DFT results

| crystal | symmetry | theory | average distance d_avg from As to the 5 nearest atoms [Å] |
|---|---|---|---|
| As2HgNaSb2Sc3 | #35 | DFT (PBE) | 2.730 |